When an O atom (bonded to 2 Ga and 1 Zn; 3.73 Å from the defect) at interstitial H (charge -1; as a hydroxyl; nearest metals Ga at 2.4 Å, In at 2.4 Å, Zn at 2.4 Å, In at 2.7 Å and Ga at 3.4 Å) in amorphous InGaZnO4 (cooled at 3 K/ps) is calculated with r2SCAN (remark: not checked against measurements; a learned potential made the glass; metals trap two of the electrons, and in HSE06 such forms are almost never as stable as charge +1; includes a lasting rearrangement of the glass; without the cell's charged background, about 0.2 eV higher per unit of positive charge; with the core hole its sign may differ), the initial-state O 1s core-level shift (CLS) from the mean O binding energy in the defect-free film is -0.03 eV and the O 1s binding energy shift without final-state effects, relative to the same atom in the absence of the defect is -0.26 eV.